DFT results

* InYSe3 (R3c, #161): r2SCAN enthalpy of formation -1.38 eV per atom